First-principles data

According to r²SCAN+rVV10, a neutral Sb-on-Ga antisite (site 3 of 7) in Ga7AlAs7Sb (R3m) (48-atom cell, from the pure elements) (remark: doubtful: it includes the strain energy of another functional's geometry) has a formation energy E_f of 2.65 eV.

According to SevenNet-l3i5 (machine-learned potential), neutral nitrogen at an interstitial site in Pd9Au2Zn intermetallic (P4/mmm, #123) (24-atom simulation cell, with respect to the elemental phases) has a formation energy E_f of 1.50 eV.

At the DFT-PBEsol level, a neutral vacant palladium site (12-fold site) in calcium lanthanum palladium arsenide CaLaPd5As2 (P4/mmm, #123) (36-atom simulation cell, with respect to the elemental phases) shows a formation energy E_f of 0.67 eV.

According to vdW-DF3-opt2, neutral interstitial lanthanum in La4Zn3Bi8 intermetallic (Fmm2, #42) (30-atom simulation cell, with respect to the elemental phases) (remark: doubtful: it includes the strain energy of another functional's geometry) has a formation energy E_f of 1.40 eV.